* monoclinic HfO2 (P2_1/c, #14), lithium–magnesium defect pair (Li_i–Mg_Hf), charge 0, spin 1/2, about C1 symmetry, nucleus: O with 1 Li at 2.18 Å, 2 Hf at 2.18 to 2.25 Å and 1 Mg at 2.26 Å, with the most spin: r²SCAN on HSE06 geometries (remark: this charge is never the stable one) e²qQ/h for ¹⁷O -12.5 MHz, Voronoi spin population of the atom 0.711 electrons
* polar Pca2₁ ZrO2 with cation-site fractions of 3.12% Si and 3.12% Sn, stress-free, one Zr30SiSnO64 SQS, homogeneous ferroelectric reversal, oxygen shifting across the cation planes via the Pbcm phase: r²SCAN+rVV10 (remark: this method missed its lab check; real films switch at far lower fields) intrinsic coercive field for forward switching, from the steepest slope of the energy path 16.3 MV/cm, Ec (intrinsic, max. path slope, backward) 16.2 MV/cm
* C(100)-(2×1):F diamond, singly F-terminated dimer atoms, etch step (*C)2(*CF)CF + F(g) → (*C)2CF2 + *CF• (F• breaking the C-C dimer bond), surface unit cell of 1.01 nm²: r²SCAN+rVV10 zero-point vibrational energy correction to the barrier from the adsorbed state 0.01 eV, zero-point energy correction to the transition-state energy, relative to the separated reactants 0.02 eV, zero-point energy correction to the pre-reaction adsorption energy 0.01 eV, zero-point vibrational energy correction to the reaction energy, separated reactants to product 0.09 eV
* Si, chromium–zinc defect pair (Cr_i–Zn_Si), charge -1, spin 5/2, about C3v symmetry, nucleus: Si with 4 Si at 2.36 to 2.41 Å and 1 Cr at 2.77 Å, 2.77 Å from the atom with the most spin, mean of 3 alike: PBEsol on HSE06 geometries (remark: the isotropic part lacks core polarization) Fermi-contact hyperfine coupling a for silicon-29 1.95 MHz, anisotropic part b of the silicon-29 hyperfine interaction (where A∥ = a + 2b) -1.37 MHz
* diamond-cubic Ge (Fd-3m), N on Ge's site next to interstitial O, net spin 0 μB at charge +1 and 1 μB at charge 0: r2SCAN meta-GGA (remark: depends on the cell's size; such values missed their lab check) reorganisation energy λ for q = +1, starting at the q = 0 equilibrium geometry 0.29 eV, Huang-Rhys parameter for charge state +1, from the relaxed geometry of charge state 0 16, effective phonon frequency ħΩ for charge state +1 in the +1/0 configuration coordinate diagram 18 meV, reorganisation energy λ for q = 0, starting at the q = +1 equilibrium geometry 0.12 eV, Huang-Rhys parameter for charge state 0, from the relaxed geometry of charge state +1 12, effective phonon frequency ħΩ for charge state 0 in the +1/0 configuration coordinate diagram 11 meV
* am-Ta2O5 with a surface OH concentration of 4.7 per nm², C atom (in C4H10Al; bonded to 3 H and C; C-C 1.54 Å) of the adsorbed product of the step O-H* + AlEt3 → O-AlEt2* + C2H6, coverage 0.79 × 10¹⁴ cm⁻²: r²SCAN ΔSCF on r²SCAN+rVV10 geometries (remark: its lab check passed, but had no case like this; one small patch, and a learned potential made the glass; the surface is metastable, as it has a lower form; the product may have lower forms) C 1s core ionization energy (relative to the vacuum level of the surface with no adsorbate, calibrated using one experimental peak) 288.70 eV
* bulk CdTe (F-43m) in which 6.25% of the tellurium sites are occupied by iodine (impurity density 9.0×10²⁰ cm⁻³), periodically repeated neutral impurity, at the pure host's r2SCAN+rVV10 lattice constants, SOC not included: TASK on r²SCAN geometries (remark: the same calculation in HSE06 missed its lab check) theoretical change in the gap between the host-like VBM and CBM on doping -0.012 eV
* N diffusion along the coincidence interface between Mo (110) and the Ti-terminated (111) face of TiN, surface cell ratio 14:13, misorientation 0.8°, ε1 = 0.2% and ε2 = -2.7% in TiN: r2SCAN meta-GGA (remark: this method missed its lab check; an idealized interface) E_segr vs the solute in its ground-state site in bulk Mo (<0 = bound) -2.86 eV
* Mo(110), with half a layer of O in threefold hollows (2×1), C atom (in CH3; bonded to 3 H, and to 3 Mo of the surface) of the adsorbed product of the step InMe3 → InMe2* + Me*, coverage 0.89 per nm²: r²SCAN+rVV10 (remark: the product may have lower forms) shortest C–H bond 1.10 Å, d_max(C–H) 1.11 Å, d_min(C_ads–Mo_surf) 2.28 Å, largest C(adsorbate)–Mo(surface) bond distance 2.65 Å, perpendicular height above the outermost heavy atom of the adsorbate-free substrate 0.7 Å
* polar o-HfO2 with 6.25% of the cations replaced by La and 1.56% of the O sites left vacant as compensation, film orientation (111), biaxial strain -2%, one Hf30La2O63 SQS, switching path: uniform, polar ↔ spacer layer swap: HSE06 on r²SCAN+rVV10 geometries theoretical E_gap (at the transition state) 5.28 eV
* RuO4 adsorbed on α-cristobalite SiO2(101) with 4.9 F per nm², coverage 0.61 per nm², intact: RPBE-D3//r²SCAN+rVV10 (remark: not checked against measurements) binding energy to the surface (negative if bound) -0.35 eV
* reaction Ti(N(CH3)2)3(Cp)* → Ti(N(CH3)2)2(Cp)* + N(CH3)2* on Si-terminated C54-TiSi2(111) precovered with 8.8 Cl per nm², 1.82 nm² surface supercell: RPBE//rev-vdW-DF2 (remark: the surface itself rearranges; counts from the reactant's rearranged layer; the top may be too high, as its layer is in a higher form than the reactant's; may include a further rebuilding of the surface; it binds differently on the clean surface) ETS(covered) − ETS(clean), both relative to the gas phase 1.75 eV
* the gas-phase ligand exchange WH2Cp2 + TiCl4 → WHCp2Cl + TiHCl3: ωB97X-D3(BJ) ΔrS(298 K, 1 bar) 18.2 J/(mol K), ΔZPE_rxn -2.4 kJ mol⁻¹
* GaN, beryllium–arsenic defect pair (Be_Ga–As_N), charge 0, spin 1/2, about Cs symmetry, nucleus: Ga with 4 N at 1.94 to 1.95 Å, 4.77 Å from the atom with the most spin, mean of 2 alike: HSE06 hybrid DFT (remark: the isotropic part lacks core polarization) isotropic hf interaction constant a of ⁶⁹Ga 25.1 MHz, axial hyperfine coupling constant b of ⁶⁹Ga (with A∥ = a + 2b) 5.02 MHz
* indium gallium oxide (amorphous, 1 In per 2 Ga), O atom (bonded to 1 In and 2 Ga at 1.82 to 2.12 Å) (the lower in coupling of 2 such), quenched structure 6, no defects: HSE06 on r²SCAN geometries (remark: such values missed their lab check; a learned potential made the glass) C_Q (e²qQ/h) of ¹⁷O 5.22 MHz
* (0001) face of β-Si3N4 with 6.0 × 10¹⁴ NH2/cm² and 6.0 × 10¹⁴ NH/cm², one impact of a neutral 50 eV Ar atom, incident along the normal, aimed at a point 0.1 Å from the highest Si atom, on a line that passes 0.52 Å from H 0.9 Å above the top and 0.98 Å from N at the top, slab at 0 K: r²SCAN molecular dynamics (remark: one trajectory, not a mean) Ar projectile depth at deepest penetration (from the topmost host atom, positive downward) 0.41 Å, minimum projectile–H separation during the impact 1.27 Å, minimum projectile–N separation during the impact 1.79 Å, minimum projectile–Si separation during the impact 1.58 Å, highest recoil energy among the slab's silicon atoms 6.38 eV, highest recoil energy among the slab's nitrogen atoms 10.00 eV
* Cu (Fm-3m), Ta-S pair (Ta on Cu's site and S on Cu's site), 108-site supercell, 3.94 Å apart, on lattice sites 3.57 Å apart, sharing no host neighbours: RPBE on rescaled r²SCAN geometries (remark: the same calculation in r2SCAN missed its lab check on indium's pairs in Cu and Ag; the interaction reaches far, so further shells and periodic images may matter) binding energy of the complex (positive if association is favoured) -0.102 eV
* an interstitial O2 molecule in amorphous In-Zn oxide (In:Zn = 2:1), at a site beside a void where it rests at charge 0 as a triplet O2 molecule, with O bonded to Zn at 2.45 Å, and O bonded to In at 2.59 Å: DD-PBE0 (remark: a learned potential made the glass; not checked against measurements, and a related check on crystals missed; one site in one model; includes a lasting rearrangement of the glass) charge-state transition level (-/2-) under the CBM 0.24 eV
* otherwise clean Si(111)-2×2 with adatoms, reaction F* + H* → HF(g) (recombinative desorption) at an adatom and the nearest rest atom (Si-F and Ge-H), 1.54 nm² cell: r²SCAN+rVV10 zero-point vibrational energy correction to the barrier height -0.11 eV, ZPE correction to the reaction energy, with separated products as the final state -0.04 eV
* CH3NH adsorbed on Al-terminated D023-ZrAl3(110): rev-vdW-DF2 q_ads (Bader) -0.90 e, ΔΦ (after minus before adsorption) at one adsorbate per 1.47 nm² -0.37 eV, highest-frequency harmonic mode of the adsorbate 3325 cm⁻¹
* (111) face of bare rhodium, ordered monolayer of the alkyne C20H38 (R-C≡CH → RCC* + ½ H2, R = octadecyl), molecular coverage 4.6 nm⁻², 2 per periodic cell: optB88-vdW on rev-vdW-DF2 geometries (remark: not checked against measurements; noisy by about 0.05 eV) substrate workfunction (WF) before SAM deposition 5.46 eV
* originally bare (0001) face of alpha-Al2O3 with 10.2 oxygen atoms removed per square nanometer and 2 F put in place of each, removal of one surface atom as AlF3(g), surface unit cell of 1.37 nm²: HSE06//r²SCAN+rVV10 (remark: not checked against measurements; a rebuilt layer, which a real surface needn't reach; an upper bound) energy required for removal at the least strongly held site found, any ligands being taken from the surface 3.17 eV
* Ru substituting for Co at the Σ9 (221)[1-10] symmetric tilt grain boundary in fluorite CoSi2, one solute atom per 1.27 nm²: r2SCAN meta-GGA (remark: not checked against measurements; the fracture surfaces are metastable) Rice-Wang ΔW_sep per solute, most favorable free-surface site on either side of the fracture (< 0 embrittling) -0.28 eV, work of separation with solute minus that without, per area (solute at the most stable site of either fracture surface) -0.04 J/m2, surface binding energy of the solute with respect to a substitutional site in bulk CoSi2, most stable site on either fracture surface, negative for binding -1.08 eV
* IrO2 (P42/mnm), interstitial Zn: optB86b-vdW on r²SCAN geometries (remark: not checked against measurements) heat of solution of Zn from bulk zinc 2.16 eV